DFT results

According to r2SCAN+rVV10, rhombohedral SnGeSb2Te5 in #160 (-3.6% biaxial strain parallel to (0001)) has a strain normal to the (0001) plane of 3.996 %.